First-principles data

We ran HSE06 on the (001) surface plane of CrB-type MnB (4.4 Å thick film) and found that its density of states within about 0.2 eV of the Fermi energy is 0.208 states/eV per atom, its spin polarisation near the Fermi level is 8.97 % and its maximum local spin moment is 3.485 μB. When the (110) surface plane of barium calcium germanide BaCa₃Ge₂ [#26] (8.6 Å thick film) is calculated with LDA (remark: doubtful: it includes the strain energy of another functional's geometry), the surface energy is 0.73 J/m2. When the point defect Cd_Ga in L12 Fe₃Ga (on 1 of 8 sublattice sites) is calculated with PBEsol, the density of states within about 0.4 eV of the Fermi energy is 0.720 states/eV per atom, the spin polarisation near the Fermi level is -15.95 %, the total spin moment ms of the cell is 55.24 μB and the maximum local spin moment is 2.383 μB. We ran optB88-vdW on the hafnium sulfide HfS₃ [#11] and found that its calculated maximum bandgap in the neighbourhood of the Fermi energy is 1.124 eV and its calculated energy gap between occupied and unoccupied states is 1.124 eV. In the lab, it shows an optical gap of 2.8 eV (ZrSe3 type, optical absorption). When the beryllium cadmium sulfide Be₃CdS₄ [#215] is calculated with HSE06, the atomic volume is 16.8 Å^3/atom. We ran PBEsol on Si substituting for As (site 1 of 4) in In5GaAs4Sb2 [P3m1] (1 in 12) and found that its calculated energy gap between occupied and unoccupied states is 0.000 eV. We ran r²SCAN on the point defect Teᵢ[0] in scandium telluride Sc₂Te₃ [#12] (simulation box of 30 atoms) and found that its calculated maximum bandgap in the neighbourhood of the Fermi energy is 0.526 eV and its calculated energy gap between occupied and unoccupied states is 0.526 eV. When the point defect Si_Al (site 5 of 7) in GaAl₇P₇As [#8] (3.57% Si doping) is calculated with r2SCAN+D3(BJ), the calculated maximum bandgap in the neighbourhood of the Fermi energy is 1.761 eV and the calculated energy gap between occupied and unoccupied states is 0.000 eV. We ran TPSS on a 2D sheet of TeSe₂ [#166] (1 layer thick) and found that its ionization potential (IP) is 5.56 eV. We ran PBEsol on Ru₂PtAl₃ intermetallic [#123] and found that its density of states within about 0.2 eV of the Fermi energy is 0.477 states/eV per atom, its VRH shear modulus G is 104.8 GPa, its E_VRH is 270.4 GPa, its elastic constant C11 is 319.7 GPa, its elastic constant C12 is 176.8 GPa and its elastic constant C13 is 143.8 GPa. We ran PBEsol on Mn7As3P [Amm2] and found that its magnetization M is 1.35 μB per atom. When Cs₄AsI [#12] is calculated with SevenNet-0 (machine-learned potential), the atomic volume is 67.7 Å^3/atom. When VMo₄Ir₅ intermetallic [#123] is calculated with PBEsol, the atomic volume is 14.3 Å^3/atom. When the point defect Sb_W (site 1 of 3) in W₃MoS₅Te₃ [#156] (on 1 of 9 sublattice sites) is calculated with rVV10, the calculated energy gap between occupied and unoccupied states is 0.000 eV. We ran HSE06 on the (100) surface of Ti7Nb3 [C2/m] (13.0 Å film) and found that its density of states within about 0.2 eV of the Fermi energy is 1.054 states/eV per atom. We ran HISS on a 2D sheet of manganese platinum sulfide Mn₃PtS₈ [#166] (1 layer thick) and found that its magnetization M is 0.75 μB per atom. We ran PBEsol on the point defect Te_As (site 1 of 2) in B₅N₃As₂ [#8] (on 1 of 6 sublattice sites) and found that its density of states within about 0.4 eV of the Fermi energy is 0.099 states/eV per atom. We ran HSE06 on the (11-20) surface plane of Zr₂Nb₂CN₃ [#160] (7.9 Å thick film) and found that its calculated E_gap is 0.00 eV. When Cd substituting for Si in Y5Si3 [P63/mcm] (16.7% Cd) is calculated with r2SCAN+rVV10+SOC, the density of states within about 0.4 eV of the Fermi energy is 0.695 states/eV per atom. We ran r2SCAN+D3(BJ)-ATM on the magnesium zirconium nitride MgZrN₂ [#62] and found that its atomic volume is 13.2 Å^3/atom. When the (010) surface plane of indium aluminum arsenide In₂Al₃As₅ [#8] (6.2 Å thick film) is calculated with r2SCAN+rVV10, the surface energy is 0.88 J/m2. When the (11-20) surface plane of InAl₄As₄Sb [#160] (8.3 Å thick film) is calculated with r2SCAN+SOC (remark: doubtful: it includes the strain energy of another functional's geometry), the surface energy is 0.68 J/m2. We ran PBEsol on the point defect Va_Ga[0] in Sc₄RuCu₂Ga intermetallic [#166] (32-atom supercell, elemental reference states) and found that its defect formation energy is 2.16 eV. When a neutral Pt vacancy (site 3 of 4) in ScPt9Sn2 [P4/mmm] (24-atom cell) is calculated with HSE06, the density of states within about 0.4 eV of the Fermi energy is 0.397 states/eV per atom. We ran r2SCAN+D3(BJ)-ATM on the point defect Va_Al[0] in titanium aluminum carbide Ti₂AlC [#166] (simulation box of 28 atoms) and found that its density of states within about 0.4 eV of the Fermi energy is 0.466 states/eV per atom. When the point defect Re_Ge (site 2 of 2) in Ge₃N₄ [#159] (on 1 of 12 sublattice sites) is calculated with r²SCAN (remark: doubtful: two programs disagree under PBEsol), the substitution energy E_sub is 3.08 eV. When a (110) film of TiFe2Rh (about 8 Å thick, with Mn for the outermost Fe) is calculated with PBEsol (remark: doubtful), the work function is 4.60 eV. We ran r2SCAN+rVV10 on the point defect Ru_Ni in perovskite LaNiO₃ [#167] (25% Ru doping) and found that its density of states within about 0.4 eV of the Fermi energy is 0.232 states/eV per atom, its spin polarisation near the Fermi level is -27.59 %, its total spin moment ms of the cell is 7.659 μB and its maximum local spin moment is 1.700 μB. When the point defect Va_Br[0] (site 2 of 3) in rubidium silver bromide Rb₂AgBr₃ [#62] (simulation box of 48 atoms) is calculated with HSE06, the calculated maximum bandgap in the neighbourhood of the Fermi energy is 3.770 eV and the calculated energy gap between occupied and unoccupied states is 0.000 eV. We ran r²SCAN on CaLa₂CBi [#123] and found that its density of states within about 0.4 eV of the Fermi energy is 0.483 states/eV per atom. We ran HSE06 on the (10-10) surface plane of AgCuAl₃ intermetallic [#164] (11.0 Å thick film) and found that its work function is 4.50 eV. We ran r2SCAN+rVV10 on the point defect Ga_Zn in Cu₄ZnAl intermetallic [#12] (on 1 of 6 sublattice sites) (remark: doubtful) and found that its density of states within about 0.4 eV of the Fermi energy is 0.252 states/eV per atom.